First-principles data

tetragonal Mo5Nb2Ti (I4/mmm, No. 139), vanadium dopant on a Ti site, substitution level 1/4
functional: r2SCAN+SOC
density of states within about 0.4 eV of the Fermi level: 0.710 states/eV per atom

rhombohedral AlCuAg2Sc4 (R-3m, No. 166), neutral Sc-site vacancy (V_Sc) (8-fold site), 32-site supercell
functional: DFT (r2SCAN)
density of states within about 0.4 eV of the Fermi level: 0.747 states/eV per atom

monoclinic TiHf6C5N2 (Cm, No. 8), neutral C-site vacancy (V_C) (site 1 of 5), 42-site supercell
functional: DFT-PBEsol
remark: doubtful: the average over energy may be far from the value at the Fermi level itself, and can even change the other way
density of states within about 0.4 eV of the Fermi level: 0.201 states/eV per atom

Zr10NiSnSb4 (C2), neutral Zr vacancy (15-fold site), 32-atom cell
functional: r2SCAN+rVV10
density of states within about 0.4 eV of the Fermi level: 0.831 states/eV per atom

Ba2MgAl3Ge4 (P-4m2), neutral Ge vacancy (site 2 of 3), 30-atom cell
functional: hybrid DFT (HSE06)
density of states within about 0.4 eV of the Fermi level: 0.206 states/eV per atom

tetragonal AlInSe2 (I4/mcm, No. 140), P dopant on a Se site (P_Se), substitution level 1/16
functional: hybrid DFT (HSE06)
density of states within about 0.4 eV of the Fermi level: 0.173 states/eV per atom

monoclinic BiPdBaSb (P21/m, No. 11), neutral Pd interstitial (Pd_i), 32-site supercell
functional: DFT-PBEsol
density of states within about 0.4 eV of the Fermi level: 0.401 states/eV per atom

Ag3CuAl3 (I4mm), Co substituting for Ag (next to 4 Ag, 5 Al and 4 Cu), 1 in 15
functional: hybrid DFT (HSE06)
density of states within about 0.4 eV of the Fermi level: 0.202 states/eV per atom

trigonal Ta2Hf3S5Se5 (P3m1, No. 156), neutral Ta-site vacancy (V_Ta) (site 1 of 2), 45-site supercell
functional: r2SCAN+D3(BJ)
density of states within about 0.4 eV of the Fermi level: 0.220 states/eV per atom

orthorhombic Zr4C2NO (Cmmm, No. 65)
functional: DFT (LDA)
density of states within about 0.4 eV of the Fermi level: 0.290 states/eV per atom

rhombohedral TiHf2Te6 (R-3, No. 148)
functional: r2SCAN+D3(BJ)
density of states within about 0.4 eV of the Fermi level: 0.340 states/eV per atom

tetragonal CoYLa2Mg (P4/mmm, No. 123), neutral Y-site vacancy (V_Y), 30-site supercell
functional: DFT-PBEsol
density of states within about 0.4 eV of the Fermi level: 1.130 states/eV per atom

TaMnIr2 (P4/mmm), Pb substituting for Ta, 1 in 8
functional: TM
density of states within about 0.4 eV of the Fermi level: 0.701 states/eV per atom
spin polarisation near the Fermi level: -31.25 %
net spin moment of the cell: 16.96 μB
largest spin moment on one atom: 2.507 μB

Chevrel phase Mo6CaSe8, I dopant on a Se site (I_Se) (next to 1 Ca and 3 Mo), substitution level 1/16
functional: GFN1-xTB (tight binding)
density of states within about 0.4 eV of the Fermi level: 0.683 states/eV per atom

tetragonal AuGeAs2 (I-42d, No. 122), neutral Au-site vacancy (V_Au), 32-site supercell
functional: DFT-PBEsol
density of states within about 0.4 eV of the Fermi level: 0.452 states/eV per atom

hexagonal Pd3Zr3Mg2 (P63/mcm, No. 193), neutral Pd-site vacancy (V_Pd), 32-site supercell
functional: DFT (LDA)
density of states within about 0.4 eV of the Fermi level: 0.868 states/eV per atom

tetragonal AlCu2Ni (I4/mmm, No. 139), Ge dopant on an Al site (Ge_Al), doped with 11.1% germanium
functional: rev-vdW-DF2
density of states within about 0.4 eV of the Fermi level: 0.423 states/eV per atom

tetragonal CuHf4Si (P4/mcc, No. 124), neutral O interstitial (O_i), 24-site supercell
functional: SCAN+rVV10
density of states within about 0.4 eV of the Fermi level: 0.809 states/eV per atom

tetragonal BiTeS2O (P4/nmm, No. 129), neutral Bi-site vacancy (V_Bi), 40-site supercell
functional: DFT (r2SCAN)
density of states within about 0.4 eV of the Fermi level: 0.238 states/eV per atom

Nb4Pd7Pt5 (Cm)
functional: BEEF-vdW
density of states within about 0.4 eV of the Fermi level: 0.584 states/eV per atom
energy of mixing from NbPt3 and NbPd3 in the Pmmn structure: -29.29 meV/atom

BaTeSe2 (P4mm)
functional: DFT (LDA)
density of states within about 0.4 eV of the Fermi level: 0.265 states/eV per atom

rhombohedral ZnCo2Y (R3m, No. 160), neutral Zn interstitial (Zn_i), 32-site supercell
functional: DFT (r2SCAN)
density of states within about 0.4 eV of the Fermi level: 0.528 states/eV per atom
spin polarisation near the Fermi level: -8.29 %
net spin moment of the cell: 22.64 μB
largest spin moment on one atom: 1.773 μB

Ba2Ag3HgGa6 (P-6m2)
functional: DFT-PBEsol
density of states within about 0.4 eV of the Fermi level: 0.366 states/eV per atom
shear modulus (Hill average): 27.09 GPa
Young's modulus (Hill average): 70.92 GPa
highest zone-centre vibration of the computed cell: 200.3 cm⁻¹
Poisson's ratio (Hill average): 0.309
longitudinal speed of sound in a polycrystal: 3.522 km/s

FeSi (Pm-3m)
functional: SCAN
density of states within about 0.4 eV of the Fermi level: 0.420 states/eV per atom